With DFT-HSE06, we obtain for RuCuCo2Al4 (I4/mmm) an elastic stiffness constant C33 of 278.5 GPa, an elastic stiffness constant C44 of 134.6 GPa, a VRH Poisson's ratio of 0.234, a polycrystalline longitudinal sound velocity of 7.209 km s⁻¹, a polycrystalline transverse sound velocity of 4.245 km s⁻¹ and a ΘD (elastic) of 609.9 K. Calculations on AlSiO3 (P-31m) (+1% (0001) biaxial strain) with G0W0+BSE yield an exciton binding energy (lowest direct state) of 0.976 eV, an energy of the first bright exciton of 7.161 eV and a real part of the complex refractive index at 589 nm with excitonic effects of 1.734. With DFT-PBEsol, we obtain for NaLiSe (Cmme) a polycrystalline transverse sound velocity of 1.830 km s⁻¹ and a ΘD (elastic) of 207.3 K. Calculations on RbYBiH (R3m) with DFT-r2SCAN yield a formation enthalpy of -0.57 eV/atom. Calculations on C9H8BrNS (P-1) with rVV10 (remark: doubtful: the cell's symmetry or starting geometry may have kept it from a lower structure) yield an atomic volume of 11.4 Å3/atom. With SevenNet-l3i5 (machine-learned potential), we obtain for MnCoPtAl (F-43m) (-1% biaxial strain in the (110) plane) a strain energy Es of 1.811 meV/atom and a ⟨σ∥⟩ (tension positive) of -2.202 GPa. With DFT-r2SCAN, we obtain for Tl2SnI6 (Fm-3m) an atomic volume of 41.5 Å3/atom. Calculations on V2O5 (Pbam) with DFT-PBEsol (remark: doubtful: it relaxed to a cell whose proportions differ from the given one's by over 8%) yield an effective mass of electrons of 0.88 m_0. With DFT-HSE06, we obtain for ZnRhSi2 (Pmmn) a DOS within ~0.2 eV of EF of 0.246 states/eV per atom. With DFT (LDA), we obtain for Ca2AuO2Cl (R-3m) an elastic stiffness constant C33 of 127.4 GPa, an elastic stiffness constant C44 of 17.68 GPa, a VRH Poisson's ratio of 0.356, a polycrystalline longitudinal sound velocity of 4.435 km s⁻¹, a polycrystalline transverse sound velocity of 2.096 km s⁻¹ and a ΘD (elastic) of 269.6 K. Calculations on Ba4Co (Pm-3m) with DFT-r2SCAN yield a DOS within ~0.2 eV of EF of 1.357 states/eV per atom, an arithmetic mean of the Voigt and Reuss shear moduli of 7.74 GPa, an E_Hill of 18.66 GPa, an elastic stiffness constant C11 of 18.58 GPa, an elastic stiffness constant C12 of 6.58 GPa and an elastic stiffness constant C44 of 9.17 GPa. Calculations on Y3AlO6 (R3) (at p = 12 GPa) with WC yield a computed Eg^dir of 4.627 eV. With LDA (VWN), we obtain for Cu2RhCo4Ni (P4/mmm) a DOS within ~0.2 eV of EF of 1.378 states/eV per atom, a degree of spin polarisation around EF of -64.28 % and a largest atomic spin magnetic moment of 1.679 μ_B. With DFT (LDA), we obtain for He (Fm-3m) (at 4.5 GPa) an effective mass of electrons of 0.81 m_0. Calculations on La2ZrN2Se2 (I4/mmm) with DFT-HSE06 yield a computed Eg^dir of 1.557 eV. Calculations on MnZn7 (R-3m) with DFT-PBEsol yield a net magnetic moment μ of 0.00 μ_B/atom. Calculations on Ir8AgAu (P2/m) with HSE03 yield a DOS within ~0.2 eV of EF of 0.786 states/eV per atom. Calculations on Sr3TeS6 (C2/m) with rSCAN (remark: doubtful: it includes the strain energy of another functional's geometry) yield a formation enthalpy of -1.24 eV/atom. With SevenNet-l3i5 (machine-learned potential), we obtain for La4NiPt3Sn2 (Cm) (+2% (010) biaxial strain) (remark: doubtful: it relaxed to a cell whose proportions differ from the given one's by over 8%) a strain energy Es of 5.154 meV/atom and a ⟨σ∥⟩ (tension positive) of 1.715 GPa. With DFT-r2SCAN, we obtain for Cs3RbSn4Bi4 (Cm) (under uniaxial strain of -4.5% in the [001] direction) an atomic volume of 42.6 Å3/atom. Calculations on TaAuGa2 (P4/mmm) with DFT-PBEsol yield a ΘD (elastic) of 253.8 K. With LDA+U, we obtain for InCrGaF6 (C2) a computed band gap Eg of 2.33 eV. With DFT-HSE06, we obtain for In3PAs2 (Pm) (Pm order with 50% unlike pairs) a formation enthalpy of -0.35 eV/atom. With r²SCAN+rVV10, we obtain for C6H10Cl4N4Pd (P-1) (remark: doubtful) an effective mass of electrons of 2.34 m_0. Calculations on YBrClI (P-1) (under uniaxial strain of +0.5% in the [010] direction) with HSE06+D3(BJ) yield an effective mass of electrons of 1.10 m_0. Calculations on scandium orthotantalate (P21212) with DFT-HSE06 yield a density of 6.865 g/cm3 and a mean distance to the closest neighbouring atom of 1.991 Å. Calculations on LaFeCN (P4/nmm) (at p = 10 GPa) with DFT-PBEsol yield a computed band gap Eg of 0.00 eV. Calculations on BaSrMgGa2As4 (Cm) with DFT-HSE06 yield a computed Eg^dir of 0.786 eV. With DFT-HSE06, we obtain for lead monotelluride (Pm-3m) (at p = 4.5 GPa) a computed band gap Eg of 0.00 eV. As measured, PbTe (Fm-3m) at ambient pressure has a band gap of 0.31 eV (direct). With DFT-PBEsol, we obtain for Pt5ZnSi (P4/mmm) an atomic volume of 14.9 Å3/atom. With HSE06+D3, we obtain for CO2-III (Cmce) a lattice constant a of 5.579 Å, a unit cell dimension b of 4.975 Å, a density of 1.605 g/cm3, a mean distance to the closest neighbouring atom of 1.162 Å, a min. C–1NN distance of 1.162 Å and a maximum distance from C to its first-shell neighbors of 1.162 Å. Experimentally, CO2 (solid, Pa-3) has a density of 1.565 g/cm³ (193 K). Calculations on Sb2STe2 (Cm) with DFT (LDA) yield a formation enthalpy of -0.15 eV/atom.